DFT results

According to rVV10, P [R-3m] (at 6 GPa) has a theoretical E_g^dir of 1.378 eV. As measured, P (A17, Cmce) at ambient pressure has a band gap of 0.3 eV.
At the PET-OMAD-S+D3(BJ) (machine-learned potential) level, InSbS₃ [C2/m] (remark: without LO-TO splitting) shows a highest Γ-point phonon frequency of 315 cm^-1.